Relaxed structures from a DFT study of the reaction N-GaMe2* + N2H4 → N-GaMe(NHNH2)* + CH4 (co-reactant's ligand exchange; following N-H* + GaMe3 → N-GaMe2* + CH4; the grafted Ga is bonded to one N and one NH2 of the surface) on β-Si3N4(0001) with 6.0 NH2 and 6.0 NH per nm²

They can include metastable forms, forms that only their symmetry keeps from distorting, and reference structures, such as a clean host or a free molecule. Many lattices were held, and may come from another functional. Learned potentials proposed many of the starting structures, and made any amorphous part.

A slab (1 C, 1 Ga, 50 H, 71 N and 45 Si atoms), relaxed in r2SCAN+rVV10 with the first 60 atoms held:
168
Lattice="13.1581 0 0 -6.5791 11.3953 0 0 0 25" pbc="T T F"
H 10.907 0.976 6
H 6.859 1.361 6
H 1.971 1.461 6
H 4.328 4.775 6
H 0.28 5.159 6
H 8.55 5.26 6
H -2.251 8.573 6
H 6.859 8.958 6
H 1.971 9.058 6
H 4.546 1.866 6.36
H -0.657 2.727 6.36
H 9.269 3.005 6.359
H -2.033 5.664 6.36
H 5.922 6.525 6.36
H 2.689 6.803 6.359
H 4.546 9.463 6.36
H -0.657 10.323 6.36
H -3.89 10.602 6.359
N 8.772 0 7.197
Si 10.487 0.212 7.197
Si 7.731 1.379 7.197
Si 1.52 2.207 7.197
N -0.203 2.392 7.197
N 4.609 2.426 7.197
N 8.752 2.779 7.197
N 2.193 3.798 7.197
Si 3.908 4.011 7.197
Si 1.152 5.177 7.197
Si 8.099 6.006 7.197
N -1.97 6.225 7.197
N 6.376 6.191 7.197
N 2.173 6.577 7.197
N -4.386 7.597 7.197
Si -2.672 7.809 7.197
Si 7.731 8.975 7.197
Si 1.52 9.804 7.197
N -0.203 9.989 7.197
N 4.609 10.023 7.197
N -4.406 10.375 7.197
N 4.386 0 8.649
N 10.985 1.02 8.649
N 1.97 1.372 8.649
N 6.783 1.406 8.649
Si 5.059 1.591 8.649
Si -1.152 2.42 8.649
Si 9.251 3.586 8.649
N -2.193 3.799 8.649
N 4.406 4.818 8.649
N 0.203 5.205 8.649
N 8.549 5.171 8.649
Si -1.52 5.389 8.649
Si 5.427 6.218 8.649
Si 2.672 7.384 8.649
N 4.386 7.597 8.649
N -2.173 8.617 8.649
N 1.97 8.969 8.649
N 6.782 9.003 8.649
Si 5.059 9.188 8.649
Si -1.152 10.017 8.649
Si -3.908 11.183 8.649
Si 10.492 0.2 10.095
Si 7.735 1.384 10.096
Si 1.508 2.21 10.097
N -0.217 2.386 10.094
N 4.617 2.419 10.098
N 8.758 2.785 10.088
N 2.197 3.797 10.111
Si 3.912 4.007 10.101
Si 1.162 5.184 10.094
Si 8.097 6.008 10.091
N -1.955 6.214 10.091
N 6.37 6.192 10.094
N 2.187 6.586 10.099
N -4.378 7.597 10.108
Si -2.66 7.797 10.1
Si 7.736 8.973 10.091
Si 1.508 9.803 10.105
N -0.22 9.994 10.099
N 4.628 10.015 10.118
N -4.407 10.385 10.104
N 2.191 11.393 10.119
N 10.95 1.038 11.535
N 6.785 1.416 11.55
Si 9.258 3.598 11.535
N 0.215 5.177 11.535
N 8.589 5.18 11.522
Si -1.494 5.379 11.543
N 6.797 8.942 11.544
N 1.953 1.383 11.552
Si 5.065 1.597 11.563
Si -1.164 2.406 11.553
N 4.392 4.829 11.554
Si 5.426 6.228 11.555
Si 2.685 7.397 11.56
N 4.396 7.614 11.632
N -2.165 8.602 11.552
N 1.969 8.981 11.564
Si 5.078 9.208 11.619
Si -1.177 10.013 11.555
Si -3.936 11.198 11.568
N 4.367 0.008 11.668
N -2.187 3.796 11.652
N 8.719 2.745 12.921
N 6.446 6.159 12.932
N -1.95 6.256 12.931
N 2.176 6.529 12.941
N -0.181 10.023 12.946
N -4.496 10.33 12.946
Si 10.468 0.205 12.976
Si 7.724 1.359 12.999
Si 1.53 2.216 13.01
N -0.175 2.4 12.957
N 4.57 2.475 12.96
Si 3.871 4.043 13.002
Si 1.143 5.18 12.999
Si 8.141 5.974 12.989
Si -2.648 7.808 13.021
Si 7.761 8.892 12.96
Si 1.514 9.811 13.015
N 4.667 10.1 13.018
N 2.175 3.809 13.108
N -4.344 7.554 13.094
N 2.189 11.393 13.125
H 4.124 1.826 13.611
H -0.472 3.144 13.594
H -0.485 10.757 13.59
H 9.386 2.864 13.675
H -2.304 5.631 13.653
H 5.918 5.724 13.703
H 2.11 7.191 13.727
H -4.045 10.663 13.792
N 6.747 1.267 14.421
N 2.094 1.406 14.434
N 4.448 4.852 14.439
N 0.174 5.109 14.431
N 8.668 5.175 14.43
H 6.445 7.759 14.416
N 6.788 8.721 14.431
N 1.843 8.908 14.449
N 10.946 0.919 14.495
H 11.791 1.481 14.481
N -2.204 8.54 14.512
H -1.353 9.085 14.509
H 6.066 1.993 14.586
H -0.455 5.88 14.614
H 8.21 4.31 14.681
H 1.362 0.764 14.811
H 3.836 5.587 14.775
Ga 5.33 10.033 14.854
H -2.928 9.005 15.042
H 2.658 9.154 14.99
H 10.233 1.315 15.091
H 1.05 8.74 15.053
H 2.289 2.097 15.153
H 4.688 4.233 15.203
H 8.745 5.792 15.23
H 7.208 0.959 15.266
H 0.699 4.861 15.26
H 7.396 8.862 15.251
N 6.676 11.184 15.7
H 3.985 8.144 16.12
H 12.807 0.497 16.282
C 4.351 9.149 16.353
N -5.543 10.428 16.503
H -4.702 10.987 16.641
H 3.521 9.731 16.767
H 5.09 9.039 17.156
H 7.241 10.225 17.429
